{"formula": "manganese dioxide", "sg": "I4/m, no. 87", "xc": "r²SCAN+U+rVV10", "equilibrium crystal shape (ECS) elongation": 1.57, "equilibrium crystal shape (ECS) flatness": 1, "fractional area of the dominant set of symmetry-equivalent faces on the Wulff polyhedron [%]": 38, "weighted surface energy of the Wulff shape [J m-2]": 1.34, "ΔE_f (5 nm particle) [eV/atom]": -1.696, "degree of sphericity of the equilibrium crystal habit": 0.91}
{"formula": "AlZn₂AgS₄", "sg": "I4̄2m, no. 121", "xc": "DFT-HSE06", "calculated direct band gap [eV]": 3.14}